## amorphous SiO2 with 4.1 OH per nm², surface O atom (bonded to Si, and to Si of the adsorbate; 0.4 Å below the adsorbate-free surface's top heavy atom) beside the adsorbed product of the step O-Si(OEt)3* + H2O → O-Si(OH)(OEt)2* + EtOH (earlier: Si(OEt)4 binds at O-H and loses OEt as EtOH), coverage 0.69 per nm²
r²SCAN+rVV10 results
remark: one small patch, and a learned potential made the glass; the surface is metastable, as it has a lower form; the product may have lower forms
bond length O-Si: 1.61 Å
bond length O-Si (to the adsorbate): 1.64 Å